DFT results

Compound & Case & Functional & Net Bader charge on the adsorbate [e] & Work function change on adsorption [eV] & Highest harmonic wavenumber of the adsorbate [cm-1] \\
\hline
NH2NH adsorbed on Ir(111) precovered with 2.5 Me-amd per nm² & 1.61 nm² cell, Me-amd: N,N'-dimethylacetamidinate & rev-vdW-DF2 & -0.19 & -0.29 & 3320 \\